crystal & space group & theory & remark & calculated VBM–CBM gap [eV] \\
\hline
MnP$_4$O$_{12}$ & P2$_1$/c & HSE06 hybrid DFT & - & 2.72 \\
C18H11N3O2 & P1 & HSE06 hybrid DFT & - & 1.93 \\
C$_{13}$H$_{12}$Br$_2$N$_2$OZn & P$\bar{1}$ & HSE06 hybrid DFT & - & 3.26 \\
BaCo2N2 & I4/mcm & HSE06 hybrid DFT & - & 1.36 \\
hexagonal CsSmO2 & P6_3/mmc, No. 194 & HSE06 hybrid DFT & 4f levels left out & 4.23 \\
Ni$_6$GaSb & P4/mmm & r2SCAN meta-GGA & - & 0.00 \\
C2H7N7O & P21/c & HSE06 hybrid DFT & - & 5.45 \\
C$_8$H$_{14}$ClGaN$_6$S$_2$ & P$\bar{1}$ & HSE06 hybrid DFT & - & 2.27 \\
Ba$_2$MgAs$_2$ & P2$_1$/c & HSE06 hybrid DFT & - & 2.02 \\
Ca$_3$BiI$_3$ & Pm$\bar{3}$m & HSE06 hybrid DFT & - & 1.99 \\
Cs$_2$Ge$_4$O$_7$ & P$\bar{3}$m1 & HSE06 hybrid DFT & - & 4.46 \\
Cu$_3$SnP$_7$ & P2$_1$/m & r2SCAN meta-GGA & - & 0.69 \\
BiSe2 & C2/m & HSE06 hybrid DFT & - & 0.83 \\
Li$_5$SbS & P4/mmm & HSE06 hybrid DFT & - & 1.15 \\
La$_2$YRh$_4$Sb$_3$ & P$\bar{4}$m2 & r2SCAN meta-GGA & - & 0.00 \\
Li$_4$Ti$_3$V$_5$O$_{16}$ & P1 & r2SCAN+U & - & 0.67 \\
Au$_7$In$_2$Ge$_2$ & C2/m & r2SCAN meta-GGA & - & 0.00 \\
Ca$_4$AgO$_5$ & I4/m & r2SCAN meta-GGA & - & 0.00 \\
C$_{10}$H$_{18}$O$_4$ & P$\bar{1}$ & r2SCAN+rVV10 & - & 5.27 \\
IrPd$_3$Sn$_4$ & Pm & r2SCAN meta-GGA & - & 0.00 \\
jeremejevite (Al$_6$(BO$_3$)$_5$F$_3$) & - & HSE06 hybrid DFT & - & 8.22 \\
Ca$_3$IrIn$_3$Ge$_2$ & P$\bar{6}$2m & HSE06 hybrid DFT & - & 0.00 \\
Cu$_2$SnGeAs$_4$ & I$\bar{4}$ & HSE06 hybrid DFT & - & 0.00 \\
YbBr3 & R-3 & HSE06 hybrid DFT & - & 2.48 \\